Simulation summary

Within DD-r2SCAN, the gallium-vacancy pair (GaZn–VZn) in ZnGaInO₄ (#10) (ordered cation arrangement, net magnetization 1 μB (q = 0), 0 μB (q = -1)) (remark: one charge is never the lowest (negative U)) is found to have a configuration-coordinate difference ΔQ between the q = 0 and q = -1 equilibrium geometries of 2.78 amu^½ Å and a largest atomic displacement between the 0 and -1 charge states of 0.12 Å. Within r2SCAN ΔSCF on r2SCAN+rVV10 geometries, a Cl atom (bonded to Mo, and to C of the surface) of intact adsorbed MoO2Cl2 on bare diamond(100), with symmetric dimers (2×1) (θ = 0.99 nm⁻²) (remark: not checked against measurements; partly dissociated, with a bond stretched by over 18%) is found to have a Cl 2p3/2 binding energy shift relative to Cl bonded to Mo in gas-phase MoO₂Cl₂ of -0.95 eV, a Cl 2p3/2 BE shift, initial-state part (reference: Cl bonded to Mo in gas-phase MoO₂Cl₂) of 0.56 eV and a final-state contribution to the Cl 2p3/2 core-level shift relative to Cl bonded to Mo in gas-phase MoO₂Cl₂ of -1.51 eV. Nickel diffusion via vacancies in HfC (#225) (replacing hafnium, with a hafnium-site vacancy as its partner) was studied in PBEsol on r2SCAN geometries (remark: not checked against measurements; a lower path may be missing; activation energies built on it missed their lab check), where its migration barrier in all three dimensions equals 5.24 eV and its maximum saddle-point energy of the dopant-moving jumps, with the lowest dopant–vacancy pair as zero equals 3.84 eV. the reaction SiH2Cl2* → SiHCl2* + H* on Si-terminated tetragonal WSi2(112) precovered with 12.9 O per nm² (1.24 nm² cell) was studied in RPBE//rev-vdW-DF2 (remark: the barrier may be too high, as the path starts above the reactants' lowest state; the surface itself rearranges; the layer rearranges into a higher form than its reference, and a lower one may exist; may include a further rebuilding of the surface), where its apparent activation barrier, referenced to the gas-phase reactant equals 2.42 eV and its transition-state destabilization relative to the clean surface, both energies referenced to the gas (positive = less stable) equals 1.93 eV. Zn diffusion along the Σ13 (320)[001] symmetric tilt grain boundary in fcc Cu was studied in DFT-r2SCAN (remark: this method missed its lab check), where its E_m(Zn_Cu–V_Cu) along [001] equals 0.60 eV, its E_m(Zn_Cu–V_Cu) along [23̄0] equals 1.21 eV and its Zn interstitial(cy) migration barrier along [001] equals 0.94 eV. Within DFT-r2SCAN, Au on B's site at the As core of the 90° Shockley partial in BAs (F-43m) (Burgers vector 1/6⟨112⟩, line along ⟨110⟩, glide plane (111), core structure: glide set, with the double-period reconstruction, one defect per 13.5 Å of line) (remark: this method missed its lab check in Si; the core shifts or is rebuilt, so it depends on the defects' spacing; includes the potential of a charged line, which depends on the cell) is found to have an E_b to the dislocation (E_b > 0 attractive), E_F − E_VBM = 0.11 eV of 2.60 eV and an E_b to the dislocation (E_b > 0 attractive), E_F − E_VBM = 0.54 eV of 3.45 eV. the transition state of the gas-phase oxidative addition MoHCp(CO)2 + H2O → MoH2Cp(OH)(CO)2 (singlet reaction channel) was studied in ωB97X-D3(BJ), where its magnitude of the imaginary vibrational frequency equals 1240 1/cm and its Hirshfeld charge of the first reactant fragment equals 0.18 e. Au on Ga's site in β-Ga2O3 (C2/m) (on the Ga site with 6 O neighbours at a mean 2.00 Å, net spin 1 μB at charge -1 and 0 μB at charge -2) was studied in DFT-r2SCAN (remark: it has rearranged away from the named sites; such energies were too low in their lab check), where its E_opt (vertical), electron photoionization to the conduction band from charge -2 equals 1.77 eV. Within DFT-PBEsol, vacancy-compensated, anion-doped Pca2₁ HfO₂ with N on 3.12% of anion sites and 1.56% of O sites empty ((111) film strained +2% biaxially, Hf₃₂O₆₁N₂ model cell, uniform switching in which each polar layer turns spacer and each spacer turns polar) (remark: not checked against measurements; another path to the same state is lower) is found to have a polarization switching barrier of 81.4 meV per formula unit. Nb_6 cluster on monolayer MoTe₂ (most stable structure located, not reacted with the substrate) was studied in r2SCAN+rVV10 (remark: this method missed its lab check), where its formation energy per atom relative to the bulk metal equals 2.40 eV, its average binding energy per atom of the supported cluster, free-atom reference (positive = bound) equals 4.36 eV and its E_3 + E_3 − E_N (adsorbed clusters, N the total number of atoms) equals 4.59 eV. Zn at the site of an aluminum dangling bond with three N neighbours, near the interface of Si₃N₄ grown on the polar faces of Al₀.₂₅Ga₀.₇₅N (0.7 Å deep in Al₀.₂₅Ga₀.₇₅N, measured from interface 1, its cation face (0001) adjoining Si₃N₄) was studied in DFT-HSE06 (remark: one site in one model; one charge is only metastable; this method missed its lab check), where its E(0/-1) − E_V, with E_V of Al₀.₂₅Ga₀.₇₅N equals 4.19 eV and its E(-1/-2) − E_V, with E_V of Al₀.₂₅Ga₀.₇₅N equals 4.62 eV. Within HSE06 ΔSCF on r2SCAN+rVV10 geometries, a C atom (in C2H6GaO3; bonded to 3 H and O) of the adsorbed product of the step O-GaMe2* + O3 → O-GaMe(OOOMe)* (earlier: GaMe3 binds at O-H and loses Me as CH4) on (101) face of alpha-cristobalite SiO₂ carrying 4.9 hydroxyls per square nanometre as single silanols (θ = 0.61 nm⁻²) (remark: its lab check passed, but had no case like this; the product may have lower forms) is found to have a C 1s core-level binding energy (CLBE, from the surface's pre-adsorption vacuum level, aligned to one measured peak) of 291.58 eV. the dissociation of aqueous [Ag(C₂H₃O₂)(H₂O)₂] into [Ag(C₂H₃O₂)(OH)]⁻, H⁺ and H₂O (ligand, in any protonation state: acetate) was studied in r2SCAN-D4/SMD//B3LYP-D4 with 12 explicit outer waters (remark: the same calculation in ωB97M-V/SMD missed its lab check; the method's mean absolute error on like measurements is 2.6 log units), where its pKa value at 25 °C equals 9.2. The vacancy-hydrogen pair (V_O–Hᵢ) in monoclinic HfO₂ (3-coordinate O site, mean O–Hf bond length 2.08 Å, spin-only moments 1 μB (charge +2) and 0 μB (charge +1), charge +2 in a higher-lying local minimum) was studied in HSE06 + one-dimensional multiphonon theory (remark: one charge is never the lowest (negative U); the pair isn't bound at some charges; the host also self-traps holes; such values missed their lab check badly, and real capture can be far faster), where its direct nonradiative multiphonon hole capture cross section at T = 300 K, initial charge state +1 equals 1.3e-18 cm², its direct nonradiative multiphonon hole capture cross section at T = 150 K, initial charge state +1 equals 2.7e-21 cm², its direct nonradiative multiphonon hole capture cross section at T = 450 K, initial charge state +1 equals 1.6e-17 cm², its nonradiative hole capture coefficient at 300 K, direct multiphonon emission, for a centre initially in charge state +1 equals 8.7e-12 cm³/s and its local Arrhenius activation energy of the cross-section for capturing a hole at charge +1, near 300 K equals 0.18 eV. substitutional Zn on one Si site 5.3 Å below the Si-terminated ZrSi₂(021) surface (axis convention c < a < b) was studied in r2SCAN+rVV10 on rescaled rev-vdW-DF2 geometries (remark: the same calculation in rev-vdW-DF2 missed its lab check on pure metals), where its substitution energy E_sub (Zn on the Si site, elemental solid reference states) equals 0.77 eV. Within DFT-PBEsol, GaSb (#216) (constant hydrostatic P = 4 GPa, tension ∥ [100], other σ_ij relaxed, σ and ε referenced to the state under P alone) is found to have a tensile Cauchy stress σ at a strain of 15% of 10.1 GPa, a tensile Cauchy stress σ at a strain of 17.5% of 11.4 GPa, a tensile Cauchy stress σ at a strain of 20% of 12.3 GPa, a tensile Cauchy stress σ at a strain of 22.5% of 12.9 GPa, a tensile Cauchy stress σ at a strain of 23.8% of 13.0 GPa and a tensile Cauchy stress σ at a strain of 25% of 13.0 GPa.